Computed values

Q: What does rev-vdW-DF2 give for the band of the rock of CH3 bonded to Si (mixed with the antisymmetric Si-C stretch of CH3 bonded to Si; the 2nd highest in wavenumber of 3 such; 2 modes per cell) at the reacting site after the step O-H* + SiMe3(NMe2) → O-SiMe3* + HNMe2 on (10-10) surface of α-quartz SiO<sub>2</sub> bearing 7.6 vicinal silanols per nm² (cell area 1.3 nm²) (remark: such values missed their lab check in r2SCAN+rVV10; the product may have lower forms)?
A: The harmonic wavenumber (intensity-weighted mean) is 753 cm-1.